## Al4PtRu3 (No. 47), lattice parameters set to Ru3NiAl4 values
OFR2 results
density of states N(E) averaged over approximately EF ± 0.2 eV: 0.508 states/eV per atom

## LiY3Mg2 (No. 123)
r2SCAN+rVV10 results
computed bandgap: 0.00 eV

## cadmium carbodiimide (No. 166), uniaxially strained by +1.5% along [11-20]
HISS results
computed bandgap: 4.23 eV

## GaInB2N4 (No. 38), uniaxially strained by +3.6% along [010]
DFT (r2SCAN) results
lattice parameter along the a axis: 2.867 Å
cell parameter along the b axis: 6.020 Å
cell length c: 8.773 Å
crystallographic density Dx: 5.751 g/cc
nearest-neighbor distance averaged over all atoms: 1.737 Å
distance from boron to the closest atom in its first coordination shell: 1.584 Å